{"formula": "tetragonal K2SrMgBi2", "sg": "P-4m2", "xc": "HSE", "computed smallest direct gap [eV]": 1.007}